{"compound": "the gas-phase ion-pair formation e⁻ + Se(vinyl)Cl → SeCl⁻ + C2H3⁺ + e⁻", "method": "PBE0-D3(BJ)//ωB97X-D3(BJ)", "remark": "not checked against measurements", "thermodynamic threshold (T = 0 K) [eV]": 9.39}
{"compound": "gas-phase ion-pair formation e⁻ + phenol → OPh⁺ + H⁻ + e⁻", "method": "PBE0-D3(BJ)//ωB97X-D3(BJ)", "remark": "not checked against measurements", "thermodynamic threshold (T = 0 K) [eV]": 11.68}
{"compound": "dissociative (e,2e) reaction of gas-phase SiCl3I leading to neutral SiCl2I and the Cl⁺ ion", "method": "ωB97M-V//ωB97X-D3(BJ)", "remark": "not checked against measurements", "thermodynamic threshold (T = 0 K) [eV]": 17.59}
{"compound": "dissociative electron attachment to gas-phase CoBr yielding Br⁻ and Co", "method": "PBE0-D3(BJ)//ωB97X-D3(BJ)", "remark": "not checked against measurements; the double hybrid and the other functionals disagree", "thermodynamic threshold (T = 0 K) [eV]": 0.13}
{"compound": "gas-phase ion-pair formation e⁻ + BH2Ph → BHPh⁺ + H⁻ + e⁻", "method": "ωB97M-V//ωB97X-D3(BJ)", "remark": "not checked against measurements", "thermodynamic threshold (T = 0 K) [eV]": 10.15}
{"compound": "gas-phase dissociative ionization e⁻ + SiMe3(dmp) → SiMe2(dmp) + CH3⁺ + 2 e⁻", "system": "dmp: 3-dimethylaminopropyl", "method": "B2GP-PLYP-D3(BJ)//ωB97X-D3(BJ)", "remark": "not checked against measurements", "thermodynamic threshold (T = 0 K) [eV]": 13.58}
{"compound": "the gas-phase dissociative electron attachment e⁻ + ZrCl3 → ZrCl2 + Cl⁻", "method": "CCSD(T)//ωB97X-D3(BJ)", "remark": "not checked against measurements", "thermodynamic threshold (T = 0 K) [eV]": 1.76}
{"compound": "reaction GaCl2(OSiH3)(g) + e⁻ → GaCl2⁻(g) + SiH3O(g)", "method": "r2SCAN-D4//ωB97X-D3(BJ)", "remark": "not checked against measurements", "thermodynamic threshold (T = 0 K) [eV]": 1.22}
{"compound": "the gas-phase dissociative ionization e⁻ + GeH2Br → GeHBr⁺ + H + 2 e⁻", "method": "r2SCAN-D4//ωB97X-D3(BJ)", "remark": "not checked against measurements", "thermodynamic threshold (T = 0 K) [eV]": 11.11}
{"compound": "gas-phase dissociative electron attachment e⁻ + Mo(C4H6)(CO) → Mo(CO)⁻ + 1,3-C4H6", "system": "ligand: butadiene", "method": "CCSD(T)//ωB97X-D3(BJ)", "remark": "not checked against measurements; some of this molecule's thresholds have a large triples correction; a ground state's spin is unsure", "thermodynamic threshold (T = 0 K) [eV]": 2.01}
{"compound": "dissociative (e,2e) reaction of gas-phase CF3I leading to neutral CF3 and the I⁺ ion", "method": "r2SCAN-D4//ωB97X-D3(BJ)", "thermodynamic threshold (T = 0 K) [eV]": 12.56}
{"compound": "gas-phase ion-pair formation e⁻ + ZnEt(OH) → Zn(OH)⁻ + C2H5⁺ + e⁻", "method": "CCSD(T)//ωB97X-D3(BJ)", "remark": "not checked against measurements", "thermodynamic threshold (T = 0 K) [eV]": 9.64}
{"compound": "gas-phase dissociative ionization e⁻ + n-Si4H10 → Si2H5⁺ + Si2H5 + 2 e⁻", "system": "parent molecule: tetrasilane", "method": "PBE0-D3(BJ)//ωB97X-D3(BJ)", "remark": "not checked against measurements", "thermodynamic threshold (T = 0 K) [eV]": 10.81}
{"compound": "reaction IrO2(OH)2(g) + e⁻ → IrO(OH)2⁻(g) + O(g)", "method": "r2SCAN-D4//ωB97X-D3(BJ)", "remark": "not checked against measurements; a ground state's spin is unsure", "thermodynamic threshold (T = 0 K) [eV]": 2.17}
{"compound": "electron-attachment-induced dissociation of gaseous HfCl4·THF into HfCl3·THF and a free Cl⁻ ion", "system": "thf: tetrahydrofuran", "method": "r2SCAN-D4//ωB97X-D3(BJ)", "remark": "not checked against measurements", "thermodynamic threshold (T = 0 K) [eV]": 1.59}
{"compound": "gas-phase dissociative ionization e⁻ + SiMe(NCO) → SiMe⁺ + NCO + 2 e⁻", "method": "ωB97M-V//ωB97X-D3(BJ)", "remark": "not checked against measurements", "thermodynamic threshold (T = 0 K) [eV]": 11.65}
{"compound": "gas-phase ion-pair formation e⁻ + ZnMe2(PMe3) → ZnMe(PMe3)⁺ + CH3⁻ + e⁻", "method": "r2SCAN-D4//ωB97X-D3(BJ)", "remark": "not checked against measurements", "thermodynamic threshold (T = 0 K) [eV]": 7.46}
{"compound": "the gas-phase dissociative electron attachment e⁻ + TiCp2Cl2 → TiCpCl2⁻ + Cp", "method": "r2SCAN-D4//ωB97X-D3(BJ)", "remark": "not checked against measurements", "thermodynamic threshold (T = 0 K) [eV]": 0.98}
{"compound": "gas-phase dissociative ionization e⁻ + Cu(NEtMe) → Cu + NEtMe⁺ (rearranged) + 2 e⁻", "method": "ωB97M-V//ωB97X-D3(BJ)", "remark": "not checked against measurements", "thermodynamic threshold (T = 0 K) [eV]": 7.09}
{"compound": "dissociative (e,2e) reaction of gas-phase WOBr leading to neutral WBr and the O⁺ ion", "method": "r2SCAN-D4//ωB97X-D3(BJ)", "remark": "not checked against measurements", "thermodynamic threshold (T = 0 K) [eV]": 21.33}
{"compound": "the gas-phase dissociative electron attachment e⁻ + InCl2(NEtMe) → InCl2 + NEtMe⁻", "method": "ωB97M-V//ωB97X-D3(BJ)", "remark": "not checked against measurements", "thermodynamic threshold (T = 0 K) [eV]": 1.81}
{"compound": "gas-phase reaction e + Ge(NCO)4 → NCO⁺ + Ge(NCO)3 + 2e", "method": "PBE0-D3(BJ)//ωB97X-D3(BJ)", "remark": "not checked against measurements", "thermodynamic threshold (T = 0 K) [eV]": 15.73}
{"compound": "reaction SnH(NH2)2(g) + e⁻ → SnH(NH2)⁻(g) + NH2(g)", "method": "PBE0-D3(BJ)//ωB97X-D3(BJ)", "remark": "not checked against measurements", "thermodynamic threshold (T = 0 K) [eV]": 1.03}
{"compound": "the gas-phase dissociative electron attachment e⁻ + SnCl3(StBu) → SnCl3 + StBu⁻", "method": "PBE0-D3(BJ)//ωB97X-D3(BJ)", "remark": "not checked against measurements", "thermodynamic threshold (T = 0 K) [eV]": 0.86}